Sc₂InN₃ in I4/mmm, #139, neutral vacancy on the Sc sublattice, 30-atom simulation cell, with respect to the elemental phases by DFT (PBEsol) (remark: doubtful: it includes the strain energy of another functional's geometry) → formation enthalpy 9.28 eV
LiGa3 in Pm-3m, (111) surface, 7.0 Å film by vdW-DF-cx → vacuum work function 3.85 eV
Ba3Al3SiGe2 in R32 by DFT (PBE) → mean atomic volume 28.5 Å³/atom
brucite-type H₂FeO₂, ultrathin sheet, layer count 1 by r2SCAN+rVV10 → net spin moment 0.80 μ_B/atom
MgO (magnesium oxide), (0001) slab, ca. 11 Å thick, outermost magnesium exchanged for zinc by MS2 → calculated bandgap energy 2.12 eV
ordered Cd₀.₂Zn₀.₈Se in I4̄m2, #119, (1 0 0) facet, 6.1 Å slab by DFT (PBE) → electron affinity (EA) 3.59 eV
CuAg₃Cl₄ in P4̄3m, #215 by DFT (PBEsol) → energy relative to the composition-weighted average of CuCl and AgCl in their F4̄3m forms 1.491 meV atom⁻¹
AgCuS (silver copper sulfide) in Cmcm, #63, (1 0 0) facet, 5.9 Å slab by DFT (PBE) → ionization potential 5.40 eV